r2SCAN meta-GGA gives Co_Ir at the Σ3 (112)[11̄0] STGB in CsCl-type IrAl (substituting on the most compressed Ir site, one solute atom per 0.88 nm²) (remark: not checked against measurements) a solute segregation energy, referenced to a substitutional site in bulk IrAl (negative values favour segregation) of 0.17 eV.